According to r2SCAN, Rb2PdF6 (Fm-3m) has an energy above the hull (EAH) of 0.0 meV atom⁻¹, a cohesive energy of 3.55 eV atom⁻¹ and a mass per unit volume of 4.18 g cm⁻³.
According to r2SCAN+rVV10, DyYGeCl2 (P3m1) (remark: 4f levels left out) has an energy above the hull (EAH) of 0.0 meV atom⁻¹ and a mass per unit volume of 5.03 g cm⁻³.